First-principles data

r2SCAN, from the optical spectrum run on tetragonal Au1 Sn3 Sr1 in I4mm finished: Drude plasma frequency = 4.80 eV